Calculated properties

1. Ta2GaC in R-3m: r²SCAN density 12.82 g/cc, average nearest-neighbor distance ⟨d_NN⟩ 2.336 Å, lattice constant a 3.122 Å, average distance from the Ta site to its 3 nearest neighbors 2.167 Å [measured: Ta2GaC (P63/mmc): density 13.05 g/cm³ (theoretical density from lattice parameters)]
2. C5P4 in R3c: r2SCAN+D3(BJ) density 1.584 g/cc, average nearest-neighbor distance ⟨d_NN⟩ 1.508 Å, lattice constant a 9.929 Å, length of lattice vector c 13.55 Å, mean first-shell distance at the P site 1.540 Å
3. FeIn3Rh2 in P4/mmm: r²SCAN (remark: not the ground state) density 10.18 g/cc, average nearest-neighbor distance ⟨d_NN⟩ 2.774 Å, lattice constant a 3.146 Å, length of lattice vector c 9.987 Å, mean first-shell distance at the In site 2.923 Å
4. Hf2Mn3Ta in R-3m: r²SCAN density 12.07 g/cc, average nearest-neighbor distance ⟨d_NN⟩ 2.666 Å, lattice constant a 5.257 Å, length of lattice vector c 12.12 Å, average distance from the Ta site to its 6 nearest neighbors 2.526 Å